Simulation summary

Crystal; Symmetry; Theory; Computed Eg (with SOC) [eV]
rhombohedral Ba3Y3ScTe8; R-3m; HSE06; 0.00
monoclinic BiTaS4; C2/m; r2SCAN+rVV10; 0.00
monoclinic GeTaTe6; C2/m; HSE06; 0.00
monoclinic Pd3Ag4Au2; C2/m; r2SCAN; 0.00
orthorhombic Sc2WRu3; Cmmm; r2SCAN; 0.00
rhombohedral Cs4Rb3TlI8; R-3m; r2SCAN+rVV10; 3.70
tetragonal Au2AgGa; P4/mmm; r2SCAN; 0.00
tetragonal FrHgBr2Cl; P4/mmm; HSE06; 0.00